## MgPb₂SSe₂ [Imm2], +1.5% uniaxial strain along [100]
PBEsol results
remark: without LO-TO splitting
highest-frequency Γ mode without LO–TO splitting: 211 cm⁻¹

## Al₄O₁₀SnTi [Amm2]
PBE0-1/3 results
remark: without LO-TO splitting
highest-frequency Γ mode without LO–TO splitting: 909 cm⁻¹

## AlCoSi [F4̄3m]
N12 results
remark: without LO-TO splitting
highest-frequency Γ mode without LO–TO splitting: 340 cm⁻¹

## antiperovskite Mn₄N [Pm3̄m], at 3 GPa
r2SCAN results
remark: without LO-TO splitting
highest-frequency Γ mode without LO–TO splitting: 575 cm⁻¹

## Be₃MgTe₄ [P4̄3m]
WC results
remark: without LO-TO splitting
highest-frequency Γ mode without LO–TO splitting: 483 cm⁻¹

## Al₂PtRh [I4/mmm]
vdW-DF2 results
remark: without LO-TO splitting
highest-frequency Γ mode without LO–TO splitting: 284 cm⁻¹

## AgAu₃Mg₂Y₂ [I4mm]
PET-MAD-S 1.6 (machine-learned potential) results
remark: without LO-TO splitting
highest-frequency Γ mode without LO–TO splitting: 231 cm⁻¹

## AuInZr [Cmcm]
PET-OMAD-S (machine-learned potential) results
remark: without LO-TO splitting
highest-frequency Γ mode without LO–TO splitting: 191 cm⁻¹

## HfScY [I4mm]
SevenNet-l3i5 (machine-learned potential) results
remark: without LO-TO splitting
highest-frequency Γ mode without LO–TO splitting: 163 cm⁻¹

## GeO₄Rh [Cmmm], +1% uniaxial strain along [010]
r2SCAN results
remark: without LO-TO splitting
highest-frequency Γ mode without LO–TO splitting: 798 cm⁻¹

## AuCoCu [P3m1], +3% biaxial strain in the (11-20) plane
PBEsol results
remark: without LO-TO splitting
highest-frequency Γ mode without LO–TO splitting: 225 cm⁻¹

## CdPb₃S₅Sn [R3m], +1% uniaxial strain along [0001]
PBEsol results
remark: without LO-TO splitting
highest-frequency Γ mode without LO–TO splitting: 241 cm⁻¹